Computed values

molybdenum diarsenide (#187) by HSE06 => lowest optical phonon at the zone centre (negative if imaginary) 185.0 cm⁻¹